Simulation summary

MnC4H4O4·4H2O (#2)
functional: r²SCAN+U+rVV10
effective density of valence states at 300 K: 3.4e+20 per cm³
distance to the next valence band of its spin: 0.17 eV
distance to the valence top of the other spin: 1.36 eV

CeTeI (#59)
functional: r²SCAN+rVV10
distance to the next valence band of its spin: 0.00 eV

Pd2AsO6 (#136)
functional: r2SCAN
mean Bader charge (Pd): 1.51 e
mean Bader charge (As): 2.73 e
mean Bader charge (O): -0.96 e

HfCuZnSn (#47)
functional: r2SCAN
reflectance (450 nm): 52 %
reflectance (550 nm): 52 %
reflectance (633 nm): 49 %
reflectance (650 nm): 49 %

Sr2La6Cu3TiO16 (Cmmm)
functional: r2SCAN
formation energy: -2.97 eV per atom

Hf3ZnN (#63)
functional: r2SCAN
unscreened plasma energy of free electrons: 3.90 eV
least unscreened plasma energy over polarisations: 2.66 eV
lowest plasmon: 16.91 eV
sunlight absorbed by an opaque piece: 49 %
daylight through a 10 nm film: 26 %
width of hyperbolic range: 0.00 eV

La3MnGa5O14 (#150)
functional: r²SCAN+U shifted to the HSE06 gap
refractive index at 589 nm (across c): 1.98
refractive index at 589 nm (along c): 2.03

SbClF10 (#57)
functional: r²SCAN+rVV10
nearest neighbours (Cl–F): 1.56 Å
nearest neighbours (Sb–F): 1.88 Å

La2MgN2Cl2 (#139)
functional: r2SCAN
distance to the next valence band: 0.95 eV

V4SnC2As (P-6m2)
functional: r2SCAN
calculated band gap with spin-orbit coupling: 0.00 eV

Cr3S4 (#227)
functional: r2SCAN
interband ε2 (0.5 eV): 11
interband ε2 (0.75 eV): 2.8
interband ε2 (1 eV): 1.4
interband ε2 (1.25 eV): 3.8
interband ε2 (1.5 eV): 9.4
interband ε2 (2 eV): 8.0

Ba2Cu2IrO6 (#12)
functional: r²SCAN+U
mean Bader charge (Ba): 1.59 e
mean Bader charge (Cu): 0.74 e
mean Bader charge (Ir): 2.13 e
mean Bader charge (O): -1.13 e

BaReN3 (#15)
functional: r2SCAN
distance to the next valence band: 0.00 eV

Li3TbEr2Se6 (#12)
functional: r2SCAN
electron mass (along a): 0.40 m_e
electron mass (along b): 0.41 m_e
electron mass (normal to the ab plane): 0.54 m_e

YBiWO6 (#163)
functional: r2SCAN
shear modulus: 62.4 GPa
Young's modulus: 162 GPa
Poisson ratio: 0.30
density: 7.57 g/cm³
hydrostatic bulk modulus: 120 GPa
universal anisotropy index: 0.72

Pt4B (#68)
functional: r2SCAN
formation energy: -0.11 eV per atom

Na3H2I (#71)
functional: r²SCAN + spin-orbit coupling
valence spin splitting: 0.00 meV
valence spin splitting coefficient α: 0.00 eV Å
conduction spin splitting: 0.00 meV
conduction spin splitting coefficient α: 0.00 eV Å

NaTlTiO3 (#15)
functional: r2SCAN
electron mass (along b): 0.37 m_e
electron mass (at 8° from [101]): 0.98 m_e
electron mass (at 12° from [10−1]): 1.2 m_e

ordered Hf0.5Ti0.5Au3 (#25)
functional: r2SCAN
elastic constant (C44): 66.3 GPa
elastic constant (C55): 45.2 GPa
elastic constant (C66): 41.3 GPa

CsRb2U2O7 (Cmcm)
functional: r²SCAN+U shifted to the HSE06 gap
onset of direct absorption at 1 per μm: 4.26 eV
calculated onset above band gap: 1.30 eV
onset of direct absorption at 10 per μm: 4.51 eV
direct absorption at 589 nm: 0.00 per μm
efficiency of an ideal solar cell 0.5 μm thick by direct absorption: 0.3 %

Rb2SrCl4 (#55)
functional: r²SCAN+rVV10
energy above hull: 19 meV/atom
cohesive energy: 3.82 eV/atom
density: 2.85 g/cm³

C9H13NO5 (#2)
functional: r²SCAN+rVV10
mean Bader basin volume (C): 8.0 Å³
mean Bader basin volume (H): 6.2 Å³
mean Bader basin volume (O): 14.8 Å³
mean Bader basin volume (N): 10.1 Å³

Cs3Na2PuCl9 (#164)
functional: r²SCAN+rVV10 shifted to the HSE06 gap
refractive index at 589 nm (across c): 1.79
refractive index at 589 nm (along c): 1.98

MgMn2GaO6 (#1)
functional: r²SCAN+U
elastic constant (C44): 84.0 GPa
elastic constant (C55): 72.2 GPa
elastic constant (C66): 100 GPa
elastic constant (C14): -3.6 GPa
elastic constant (C15): 1.1 GPa
elastic constant (C16): 12.8 GPa